Q: What does GGA-PBEsol give for Be3 Hg3 S4 Se2 in P3m1?
A: The formation energy is -0.45 eV per atom.